{"compound": "α-cristobalite SiO2(101) surface with a single-silanol density of 4.9 nm⁻²", "system": "reaction O-Co(C5H5)* + iPrOH → O-Co(OiPr)* + CpH (co-reactant's ligand exchange; following O-H* + CoCp2 → O-Co(C5H5)* + CpH; the grafted Co is bonded to one O and one OH of the surface), lateral cell area of 1.63 nm²", "method": "transition-state theory on ωB97M-V//r2SCAN+rVV10", "remark": "r2SCAN+rVV10 missed its lab check on barriers; a second program differs on some of this step's energies; the products lie above the transition state; the reference surface isn't in its lowest form; the reference surface relaxed to a lower form", "log₁₀ of the first-order rate constant for reaction from the adsorbed state, in s⁻¹, at 100 °C": -2.9, "log₁₀ of the first-order rate constant for reaction from the adsorbed state, in s⁻¹, at 200 °C": 0.2, "log₁₀ of the first-order rate constant for reaction from the adsorbed state, in s⁻¹, at 300 °C": 2.3, "log₁₀ of the first-order rate constant for reaction from the adsorbed state, in s⁻¹, at 400 °C": 3.7}
{"compound": "NbOI2-type monolayer of NbOClBr (Cl above, Br below)", "system": "initialized with a polar distortion and relaxed", "method": "r2SCAN+rVV10", "remark": "this method missed its lab check", "metal off-center displacement along the metal–oxygen chain axis [Å]": 0.115}
{"compound": "hydroxylated (001) face of monoclinic-phase HfO2 bearing 7.6 bridging OH groups per square nanometer", "system": "surface O atom (bonded to H and 2 Hf; accepting an H bond from O; 0.2 Å below the adsorbate-free surface's top heavy atom) beside reacted HF (split into F (on Hf) and H (on O)), surface coverage 0.95 nm⁻²", "method": "r2SCAN+rVV10", "remark": "other products may be lower", "O–H bond length [Å]": 0.96, "smallest bond length d(O–Hf) [Å]": 2.14, "max. O-Hf bond distance [Å]": 2.19, "acceptor···H separation in the H bond accepted from O–H [Å]": 1.77}
{"compound": "monoclinic zirconia", "space_group": "P21/c", "system": "(Nb(Zr)–C(O)) defect complex, charge -2, spin 1/2, on the O site with 4 Zr at a mean 2.21 Å, about C1 symmetry, nucleus: O with 2 Zr at 2.03 to 2.12 Å and 1 Nb at 2.11 Å, 2.11 Å from the atom with the most spin", "method": "DD-PBE0 on HSE06 geometries", "isotropic hyperfine interaction with the oxygen-17 nucleus [MHz]": 3.40, "¹⁷O anisotropic hfi parameter (A∥ − a)/2 [MHz]": -1.90, "CQ(¹⁷O) [MHz]": -1.13, "spin-up minus spin-down electron count in the atom's Voronoi cell [electrons]": 0.028}
{"compound": "monoclinic HfO2(010) sandwiched between Mo(110) electrodes with 5.6 additional O atoms/nm²", "system": "Mo atom (bonded to 1 H at 1.85 Å and 10 Mo at 2.60 to 3.18 Å; bonded to the added H; in the electrode's outer plane) at H on O's site (1.8 Å into the monoclinic HfO2(010) from the electrode's outer plane) in a stack", "method": "PBEsol ΔSCF on r2SCAN geometries", "remark": "atoms' shifts narrowly missed their lab check; one small model of the interface", "Fermi-level-referenced Mo 3d5/2 binding energy (calibrated with one measured line) [eV]": 227.85, "Mo 3d BE shift vs. the mean BE inside the defect-free electrode [eV]": -0.33, "Mo 3d initial-state shift with respect to the average binding energy in the electrode interior of the defect-free stack [eV]": -0.24, "screening contribution to the Mo 3d binding-energy shift, referenced to the average inside the electrode of the defect-free stack [eV]": -0.09}
{"compound": "reaction Mo((CH3)3CN)2(N(CH3)2)2* → Mo((CH3)3CN)2(CH3NCH2)(N(CH3)2)* + H* on Si-terminated tetragonal MoSi2(112) precovered with 2.4 N(CH3)2 per nm²", "system": "lateral cell area: 1.65 nm²", "method": "optB88-vdW//rev-vdW-DF2", "remark": "the same calculation in rev-vdW-DF2 missed its lab check on clean surfaces' barriers; it binds differently on the clean surface", "change in apparent activation energy relative to the clean surface, both measured from the gas phase [eV]": 1.15}
{"compound": "N DB with two Si back bonds near the Si3N4/Al0.25Ga0.75N interfaces on the polar faces", "system": "2.4 Å into the amorphous Si3N4 from interface 2, the N face, (000-1), of Al0.25Ga0.75N against Si3N4, total charge 0, reaction: N-H + H′2 → N-H′ + HH′", "method": "HSE06", "remark": "one path at one site in one model; an end point may not be fully relaxed; more than one step, with one saddle converged; not checked against measurements", "ETS − EIS [eV]": 1.13}
{"compound": "amorphous 1:4:1 indium-gallium-zinc oxide", "system": "Zn atom (bonded to 5 O; to 4 O without the defect; 3.18 Å from the defect) at an O vacancy (charge +2; the missing O was bonded to 2 Ga and 1 Zn; nearest metals Ga at 2.1 Å, Ga at 2.4 Å, Ga at 2.8 Å, Ga at 3.0 Å and Zn at 3.2 Å)", "method": "LAK on r2SCAN geometries", "remark": "such values missed their lab check; a learned potential made the glass; the sign means little, as η is near 1", "⁶⁷Zn NMR quadrupolar coupling parameter C_Q [MHz]": -31.0}
{"compound": "aluminum nitride", "system": "(Li(Al)–Ge(Al)) defect complex, charge 0, spin 1/2, about Cs symmetry, nucleus: Ge with 4 N at 1.82 to 1.89 Å, part of the defect, 4.93 Å from the atom with the most spin", "method": "HSE06", "remark": "the isotropic part lacks core polarization", "⁷³Ge Fermi contact hyperfine interaction [MHz]": -0.14, "⁷³Ge axial hyperfine parameter b (defined by A∥ = a + 2b) [MHz]": -0.11}
{"compound": "H:Si(001)-2×1", "system": "band of the Si-H stretch of SiH bonded to two Si and Sn (one mode per cell) at the reacting site before the step H* + H* → H2(g) (at neighbouring atoms of two dimers in one row (Si-H and Sn-H)), A_cell = 2.4 nm²", "method": "r2SCAN+rVV10", "remark": "not checked against measurements", "IIR per cell (E ⊥ surface) [km/mol]": 17}
{"compound": "Sn-doped antipolar orthorhombic Pbca ZrO2 with 6.25% of the cation sites occupied by Sn", "system": "polar-phase (001) in-plane lattice, ε∥ = 0%, this phase in its lowest-energy epitaxial orientation, single quasirandom Zr30Sn2O64 supercell", "method": "r2SCAN+rVV10", "remark": "not checked against measurements", "shortest pseudocubic lattice parameter [Å]": 5.030, "intermediate-length cell edge in the pseudocubic setting [Å]": 5.057, "length of the longest pseudocubic cell edge [Å]": 5.275}
{"compound": "InGaZnO4 (amorphous, low density, 4.75 g/cm³)", "system": "H atom (neighbours In at 1.79 Å (which has 4 O), In at 2.16 Å (5 O); nearest O at 2.80 and 2.82 Å) at an O vacancy holding one H (charge 0; as H on metal; the missing O was bonded to 2 In, 1 Ga and 1 Zn; nearest metals In at 1.9 Å, In at 2.5 Å, Zn at 2.6 Å, Ga at 2.9 Å and Zn at 3.4 Å)", "method": "LAK on r2SCAN geometries", "remark": "a learned potential made the glass; it may ionize in a larger cell; this form is never the stable one in HSE06", "local s spin magnetization inside the PAW sphere [electrons]": 0.003}
{"compound": "interphase-boundary diffusion of B along coincidence-matched Rh(111)/β-Si3N4(0001)", "system": "near-coincidence 25:3 cell, rotated through 30°, Si3N4 layer under 2% and 2% in-plane strain", "method": "r2SCAN", "remark": "this method missed its lab check; an idealized interface", "activation energy for diffusion along [-101] (including any defect formation energy) [eV]": 1.40, "activation energy for diffusion along [1-21] (including any defect formation energy) [eV]": 1.40, "minimum activation energy over directions, referenced to bulk diffusion [eV]": -0.77, "effective boundary activation energy with segregation, Qgb + E_seg, minus the bulk activation energy (lowest-Q direction) [eV]": -1.65}
{"compound": "F_O in amorphous In-Ga oxide (In:Ga = 1:1)", "system": "in place of an O atom that had three Ga nearest neighbors at 1.85, 1.88 and 2.04 Å", "method": "HISS", "remark": "a learned potential made the glass; not checked against measurements; one site in one model; includes a lasting rearrangement of the glass", "Fermi level, counted upwards from the conduction band minimum, at which the ion takes two electrons and parts into a neutral O vacancy and a distant ion (charge +1) [eV]": 0.76}
{"compound": "amorphous 3:2:1 indium-gallium-zinc oxide", "system": "O atom (bonded to 3 In, 1 Ga and 1 Zn at 1.96 to 2.47 Å), pristine, quenched model 4", "method": "r2SCAN with semicore states", "remark": "such values missed their lab check; a learned potential made the glass", "¹⁷O QCC (C_Q) [MHz]": -2.44}
{"compound": "HCOOH adsorbed on Ru(10-15) precovered with 1.8 acac per nm²", "system": "1.69 nm² cell, acac: acetylacetonate", "method": "rev-vdW-DF2", "q_ads (Bader) [e]": -0.41, "ΔWF on adsorption [eV]": 0.32, "highest-frequency harmonic mode of the adsorbate [cm^-1]": 3370}